Calculated properties

At the DFT (PBEsol) level, Au2In3Sn [P-4m2] shows a bulk modulus of 71 GPa.

At the DFT (PBEsol) level, Ti2TaRh3 [P4/mmm] shows a bulk modulus of 228 GPa.

According to MACE-MPA-0 (machine-learned potential), Al4Co5Ge [P4/mmm, No. 123] has a bulk modulus of 192 GPa.

At the PET-OMat-S (machine-learned potential) level, Zn2Ni4La [I4/mmm, No. 139] shows a bulk modulus of 111 GPa.

According to DFT (PBEsol), Pd5AgSi [P4/mmm] has a bulk modulus of 178 GPa.

According to PET-MAD-S 1.6 (machine-learned potential), Cd2Zn2STe3 [Amm2] has a bulk modulus of 46 GPa.

At the MACE-MPA-0 (machine-learned potential) level, Zn2Sc [P6/mmm, No. 191] shows a bulk modulus of 73 GPa.

At the DFT (PBEsol) level, ordered Cs0.5K0.5TlO [Cm, No. 8] shows a bulk modulus of 20 GPa.

At the MACE-MPA-0 (machine-learned potential) level, GaInBaTe4 [P-42m, No. 111] shows a bulk modulus of 17 GPa.

At the PET-OMat-S (machine-learned potential) level, CaBaAsBr [R-3m, No. 166] shows a bulk modulus of 15 GPa.

According to DFT (PBEsol), TiCo2Al2 [I4/mmm] has a bulk modulus of 153 GPa.

According to DFT (r2SCAN), AlAgSe2 [P4_2/m, No. 84] has a bulk modulus of 11 GPa.

According to DFT (PBEsol), PdSr2H4 [I4/mmm, No. 139] has a bulk modulus of 42 GPa.

At the DFT (PBEsol) level, Cs3F2Cl [P-3m1, No. 164] shows a bulk modulus of 21 GPa.

According to hybrid DFT (HSE06), Ni2PtSi3 [P4/mmm, No. 123] has a bulk modulus of 191 GPa.

According to DFT (PBEsol), NaCsTe [P-6m2, No. 187] has a bulk modulus of 15 GPa.

According to SevenNet-l3i5 (machine-learned potential), Ru2Ni [P-3m1, No. 164] has a bulk modulus of 214 GPa.

At the MACE-MPA-0 (machine-learned potential) level, Ru2VNb [P4/mmm, No. 123] shows a bulk modulus of 222 GPa.

According to hybrid DFT (HSE06), SnKAs [P3m1, No. 156] has a bulk modulus of 27 GPa.

At the DFT (PBEsol) level, Mg2Au4Se5S3 [P1] shows a bulk modulus of 63 GPa.

According to PET-OMat-S (machine-learned potential), Zn4SSe2Te [P3m1] has a bulk modulus of 53 GPa.

At the PET-OMAD-S (machine-learned potential) level, SrBaPBr [R3m, No. 160] shows a bulk modulus of 29 GPa.

At the PET-OMAD-S (machine-learned potential) level, Ga3AlSb3As [Cm] shows a bulk modulus of 52 GPa.

According to PET-OMat-S (machine-learned potential), ZnWTi2 [Fm-3m, No. 225] has a bulk modulus of 142 GPa.